Compound & Symmetry & Method & E_f [eV/atom] \\
\hline
LiMnSe2 & P-3m1 & DFT (r2SCAN) & -1.01 \\
Pt₂Ni₂Co & R3̄m & DFT (r2SCAN) & 0.03 \\
FeGe & P63/mmc & DFT (r2SCAN) & -0.01 \\
MnBiO₅ & C2/c & r2SCAN+rVV10 & -1.26 \\